1. cubic InP (indium monophosphide) [F-43m, cubic], P vacancy in the core of a perfect screw dislocation, Burgers vector 1/2⟨110⟩, line along ⟨110⟩, core structure: glide set, reconstructed with a double period, one defect per 16.7 Å of line: r2SCAN distance of the lowest-energy site from the dislocation core centre, charge state +1 0.6 Å, percentage excess in Voronoi volume, in the pristine core, at its preferred site in charge state +1 -3.9 %